a mean-field microkinetic model on r²SCAN+rVV10//rev-vdW-DF2 (worse than guessing on published processes) run on thermal ALD of Ir on Ir(111) from Ir(CH2CHCHCH2)Cp, then O2, then NH3, doses: 10 Pa for 2 s then 100 Pa for 10 s then 100 Pa for 10 s, with 5 s purges (remark: this model missed its lab check; the model has no sink for the precursor's carbon, so any that stays limits growth; self-limited growth) finished: net Ir deposition per ALD cycle at 300 °C = 1.9 atoms/nm², net Ir deposition per ALD cycle at 400 °C = 2.0 atoms/nm²